Computed values

ScRhTe in F-43m, cubic, temperature: 300, doping: 20 by DFT-r2SCAN -> complexity factor (n-type, 10²⁰ carriers/cm³, 300 K) 8.5, peak σS² along the most favorable axis relative to σS² along the least favorable axis at equal n-type doping (300 K) 1.0, complexity factor (p-type, 10²⁰ carriers/cm³, 300 K) 2.3, best-to-worst-axis S²σ ratio at 300 K, at the hole concentration that maximizes the best-axis S²σ 1.0
Sc2BiS in R-3m, rhombohedral by DFT-r2SCAN -> net spin moment 0.00 μB per atom
Mo2Si in I4/mcm, (312) surface by DFT-r2SCAN -> E_surf 2.56 J/m^2
AgScSe2 in P-3m1, trigonal by r²SCAN+rVV10 -> formation enthalpy -1.28 eV atom⁻¹
LaMnSbO in P4/nmm by r²SCAN+rVV10 -> crystal elongation from the Wulff construction 1.05, degree of flatness of the equilibrium particle shape 1, Wulff-shape surface energy Σγ_hkl A_hkl/ΣA_hkl 0.95 J/m^2, ΔE_f (5 nm particle) -1.867 eV atom⁻¹, Wulff shape sphericity Ψ 0.86, relative area of the {001} form in the equilibrium morphology 0.0 %
NaAlSe2 in I4/mcm by DD-r²SCANH with spin-orbit coupling -> DD-r²SCANH E_g(min. direct) − E_g(fundamental) 0.16 eV
BiMgCrO5 in P21/c, monoclinic by r²SCAN+rVV10 -> net spin moment 0.12 μB per atom
Al2SbAs in I-42d by HSE06+D3 -> net spin moment 0.00 μB per atom
BaAl(BO3)F2 in P-62c, hexagonal by G0W0 from r²SCAN, before the exciton -> computed E_g (G0W0, no excitonic correction) 10.09 eV
A15 Cr3Ru by DFT-PBEsol -> formation enthalpy 0.08 eV atom⁻¹
α-Sr2VO4 in I4/mmm, tetragonal, (001) facet by DFT-r2SCAN -> E_surf 0.73 J/m^2
Hf2ZnN in P63/mmc, (10-10) surface by RPBE -> non-dissociative N2 adsorption energy with the RPBE functional -0.80 eV
YNiGa4 in Cmcm, orthorhombic by DFT-r2SCAN -> shear modulus 53 GPa, elastic modulus (E) 134 GPa
Cd2Si2SbAs3 in C2, monoclinic, (30-1) facet by r²SCAN+rVV10 -> E_surf 0.72 J/m^2
SrGa2Se4 in Cccm by DFT-HSE06 -> computed minimum vertical gap between the valence and conduction bands 2.90 eV, computed band gap with SOC 2.76 eV
Mg24Zn7BeTe32 in P-43m, cubic by HSEsol -> computed band gap with SOC 2.48 eV, crystallographic density D_x 4.21 g/cm3, energy relative to competing phases 18 meV per atom